Crystal	Space group	Method	Formation energy [eV per atom]
LaTlSeTe	R3m	RPA@r2SCAN	-1.40